According to PET-MAD-S 1.6 (machine-learned potential), VTaCSi in R3m (uniaxially strained by +2% along [0001], zero transverse strain) has an energy relative to the unstrained structure of 5.271 meV atom⁻¹ and a tension-positive uniaxial stress of 6.287 GPa.

At the DFT (PBEsol) level, Pb2BiTaO6 in Amm2 (-1.5% (001) biaxial strain) shows an energy relative to the unstrained structure of 3.102 meV atom⁻¹ and an average in-plane stress (σxx + σyy)/2 (tensile > 0) of -1.959 GPa.

According to WC, zinc-blende ZnSe in F-43m (+2% biaxial strain in the (111) plane) has an energy relative to the unstrained structure of 5.841 meV atom⁻¹.

At the PET-OMat-S+D3(BJ) (machine-learned potential) level, WMoS4 in P-6m2 (+3% biaxial strain in the (0001) plane, other dimensions held) shows an energy relative to the unstrained structure of 25.94 meV atom⁻¹ and an average in-plane stress (σxx + σyy)/2 (tensile > 0) of 7.534 GPa.